wurtzite AlN with Li on 2.08% of the cation sites and Si on 4.17% of the cation sites, stress-free, one quasi-random Al45Si2LiN48 cell / r2SCAN+rVV10 / average Born effective charge of Al perpendicular to the c axis: 2.54 e / average cc component of the Born effective charge tensor of Al: 2.69 e / average Born effective charge of Si perpendicular to the c axis: 3.06 e / average cc component of the Born effective charge tensor of Si: 3.19 e / average Born effective charge of Li perpendicular to the c axis: 0.88 e / average cc component of the Born effective charge tensor of Li: 0.95 e
polar orthorhombic (Pca2_1) HfO$_2$, Al on 12.5% of cation sites, Si on 6.25% of cation sites, compensating O vacancies on 3.12% of O sites, stress-free, one quasi-random Hf26Al4Si2O62 cell / r2SCAN+rVV10 / mean BEC of Al: 3.31 e / mean BEC of Hf: 5.06 e / mean BEC of Si: 3.86 e / mean BEC of O: -2.46 e